Computed values

Y/Ta-codoped ZrO$_{2}$ in the antipolar Pbca phase, 6.25 cation% Y and 6.25 cation% Ta, clamped to the polar phase's (001) plane at 0% biaxial strain, in its own lowest orientation, one quasi-random Zr28Y2Ta2O64 cell; DFT-r2SCAN (remark: not checked against measurements); ΔE relative to the polar Pca2_1 film -8.9 meV per formula unit
amorphous HfO2, reaction Hf-O + H2O → Hf-OH + H-O of one molecule with one Hf-O bond, at one 2.08 Å bond picked for a low transition state, with the attacked Hf bonded to 6 O, and the leaving O to 3 Hf at angles of 106° and 147° to the bond; r2SCAN+rVV10 (remark: a learned potential made the glass); theoretical E$_{LUMO}$ − E$_{HOMO}$ at Γ for the starting cell without the molecule 4.54 eV; theoretical zone-center band gap of the supercell with the intact molecule next to the reaction site 4.58 eV
aqueous ligand exchange [CeF₂(H₂O)₆]²⁺ + F⁻ → [CeF₃(H₂O)₅]⁺ + H₂O; ωB97M-V/SMD//B3LYP-D4 with no outer waters (remark: this method missed its lab check; the method's mean absolute error on like measurements is 8.1 log units); lg K for complex formation at 25 °C 21.5; ΔG°_rxn(25 °C) -122.8 kJ/mol
amorphous Al2O3 with 7.2 OH per nm², bis(ethylcyclopentadienyl)ruthenium adsorbed on a full inhibitor layer of (dimethylamino)trimethylsilane (bound by SiMe3(NMe2) + H* → SiC3H9* + C2H7N; 2.7 per nm²), 1.11 nm² cell, gas at 10 Pa; transition-state theory on HSE06-D3(BJ)//r2SCAN+rVV10 (remark: not checked against measurements; one patch of a glass that a learned potential made; the slab has a lower form; with estimated vibrations); log10(θ) at adsorption-desorption equilibrium for the intact molecule, 250 °C, reactions ignored -7.0
gaseous MnBr3, name: manganese tribromide; binary-encounter-Bethe (BEB) theory on Hartree-Fock orbitals with an ωB97M-V threshold (remark: not checked against measurements; its ionization threshold is unsure; Hartree-Fock's electronic state may differ from DFT's); electron-impact ionisation rate coefficient for Maxwellian electrons at kT = 2 eV 4.1e-16 m³/s; electron-impact ionisation rate coefficient for Maxwellian electrons at kT = 3 eV 3.5e-15 m³/s; electron-impact ionisation rate coefficient for Maxwellian electrons at kT = 5 eV 2.2e-14 m³/s; electron-impact ionisation rate coefficient for Maxwellian electrons at kT = 10 eV 1.1e-13 m³/s
InGaZnO$_{4}$ quenched into the amorphous state at 270 K ps⁻¹, H atom (of a hydroxyl; nearest O at 0.980 and 1.81 Å; its O has Ga at 1.87 Å (which has 4 O), Zn at 2.09 Å (5 O), Ga at 2.29 Å (5 O)) at interstitial H (charge -1; as a hydroxyl; nearest metals Ga at 2.3 Å, Ga at 2.3 Å, Zn at 2.4 Å, Zn at 2.5 Å and In at 3.2 Å); LAK on r2SCAN geometries (remark: such values missed their lab check, which had only other elements; a learned potential made the glass; metals trap two of the electrons, and in HSE06 such forms are almost never as stable as charge +1; includes a lasting rearrangement of the glass); ²H quadrupole coupling constant C_Q 0.243 MHz; quadrupolar asymmetry 0.07
non-crystalline In–Ga–Zn oxide with [In]:[Ga]:[Zn] = 3:1:2, O atom (bonded to 3 In and 1 Zn; 3.90 Å from the defect) at an O vacancy (charge +2; the missing O was bonded to 2 In and 2 Zn; nearest metals Zn at 1.9 Å, In at 2.2 Å, In at 2.3 Å, Zn at 2.5 Å and In at 3.6 Å); HSE06 on r2SCAN geometries (remark: such values missed their lab check; a learned potential made the glass); electric quadrupole coupling constant C_Q of the O-17 nucleus -2.76 MHz
gas-phase reaction HfCl2(NH2)2 → HfCl(NH2)2 + Cl; a collision-limit estimate on CCSD(T)//PBE0-D3(BJ) (remark: not checked against measurements); upper bound on log10(k∞/s⁻¹) at 200 °C -40.1; upper bound on log10(k∞/s⁻¹) at 300 °C -30.2; upper bound on log10(k∞/s⁻¹) at 400 °C -23.2